monoclinic ZrO2 (P21/c), Cl on O's site next to interstitial F, charge -1, spin 1/2, on the O site with 3 Zr at a mean 2.09 Å, about C1 symmetry, nucleus: Zr with 6 O at 2.12 to 2.30 Å and 1 Cl at 2.48 Å, with the most spin / HSE06 (remark: hardly checked against measurements for such a metal; much of the isotropic part may be the PAW potential's error; the isotropic part is numerically unsure by about 3 MHz; the orbital term is left out, and may be large; the isotropic part lacks core polarization) / isotropic ⁹¹Zr HFCC: 74.6 MHz